Calculated properties

Mg2HgZnSe4 (I-42m), (100) slab, 8.9 Å thick layer | N12 | E_vac − E_CBM: 4.16 eV
ordered ZnS0.8Te0.2 (I-4) | HSE06 | computed direct gap Eg,dir: 2.867 eV
ordered Si0.5Ge0.5 (Imm2), neutral Si-on-Ge antisite (next to 3 Ge and 1 Si), 32-atom simulation cell, Si-rich chemical potentials | SevenNet-0 (machine-learned potential) | formation enthalpy: 0.01 eV
Ir3Cu4Al3 (P2/m) | PBEsol | density of states within about 0.2 eV of the Fermi energy: 0.475 states/eV per atom | shear modulus (VRH average): 60.10 GPa | aggregate Young's modulus Y (VRH): 162.3 GPa | ν (Hill average): 0.350 | polycrystalline longitudinal sound velocity: 4.816 km s⁻¹ | isotropic aggregate VS: 2.311 km s⁻¹